Calculated properties

According to r2SCAN meta-GGA, Sr3YAg4 (space group P4/mmm) has a stiffness matrix element C11 of 57.9 GPa, a stiffness matrix element C12 of 29.4 GPa, a stiffness matrix element C13 of 25.5 GPa, a stiffness matrix element C33 of 60.1 GPa, a stiffness matrix element C44 of 16.7 GPa and a stiffness matrix element C66 of 19.9 GPa.